[LDA on r2SCAN+rVV10 geometries] a free-standing (-111) film of 6 cation layers cut from monoclinic (P21/c) ZrO2, bare, doped with 2 Ga for Zr and 1 O vacancy per 44 Å² cell, dopants in the outermost cation layer (remark: not checked against measurements): solution energy (taking up β-Ga2O3 and giving off monoclinic ZrO2) = 0.531 eV per Ga, change on doping in the vacuum-level step (face near the dopants minus far face) = 0.26 eV
[r2SCAN on r2SCAN+rVV10 geometries] (10-10) slab in vacuum with 6 cation layers cleaved from bulk wurtzite AlN (space group P6_3mc), 3×2 cell, bare, doped with 1 Ga for Al per 92 Å² cell, dopants in the middle layers (remark: not checked against measurements): solution energy (taking up wurtzite GaN and giving off wurtzite AlN) = 0.046 eV per Ga, magnitude of the change on doping in the vacuum-level step = 0.00 eV